{"compound": "Σ17 (334)[1-10] symmetric tilt grain boundary in CsCl-type RuAl", "method": "PBEsol + Landauer transport", "remark": "the same calculation in r2SCAN missed its lab check on pure metals' clean boundaries", "resistance-area product [fΩ m²]": 0.907, "1 − T̄ (T̄ = mean electron transmission probability) [%]": 55.6, "area-normalized Landauer conductance [×10¹⁵ S/m²]": 0.6130}
{"compound": "hcp Ru(0001) / 4 atomic planes of CsCl-type RuAl(110) / hcp Ru(0001) junction", "system": "listed bottom to top, 15:8:15 surface-cell match, strain ≤ 2.6%, close-packed rows parallel", "method": "PBEsol + Landauer transport", "remark": "the same calculation in r2SCAN missed its lab check on sharp joins of pure metals; an idealized interface", "resistance-area product [fΩ m²]": 2.05, "1 − T̄ (T̄ = mean electron transmission probability) [%]": 77.2, "area-normalized Landauer conductance [×10¹⁵ S/m²]": 0.3773}